Calculated properties

* thermal ALD of NiSi2 on Si-terminated NiSi2(111) from NiCp(NO), then SiH3Cl, doses: 10 Pa for 2 s then 100 Pa for 10 s, with 5 s purges: a mean-field microkinetic model on rev-vdW-DF2 (worse than guessing on published processes) (remark: this model missed its lab check; growth from the precursor alone may be false; the model has no sink for the precursor's carbon, so any that stays limits growth; some by-products' volatility is assumed; saturation is unsure, as dense layers rebuild the surface; no growth of NiSi2, with solid Si3N4 favoured; that may be false, as this functional puts deposition too far uphill; not yet steady) net Ni growth per cycle (100 °C) 0.00 atoms/nm², net Si growth per cycle (100 °C) 0.00 atoms/nm²
* the gas-phase reaction [Be(NMe2)2]2 → 2 Be(NMe2)2: a collision-limit estimate on ωB97M-V//PBE0-D3(BJ) (remark: not checked against measurements) log10 of an upper bound on the high-pressure rate constant in s⁻¹ (200 °C) -4.6, log10 of an upper bound on the high-pressure rate constant in s⁻¹ (300 °C) -0.4, log10 of an upper bound on the high-pressure rate constant in s⁻¹ (400 °C) 2.6
* gallium mononitride, complex formed by substitutional Sn on the Ga site and substitutional Li on the Ga site, charge 0, C1 symmetry, local vibrational mode: the 3rd highest of 5, in a phonon gap: r2SCAN (remark: its lab check passed, but had no case like this) isotope shift of the harmonic wavenumber (⁶Li in place of ⁷Li at the defect's Li) 7.9 cm-1
* initial complex formed between CoCl₂ and HCl in the gas phase before the oxidative-addition step that yields CoHCl₃, quartet: PBE0-D3(BJ)//ωB97X-D3(BJ) (remark: not checked against measurements) enthalpy at 298 K relative to the separated reactants -36.0 kJ/mol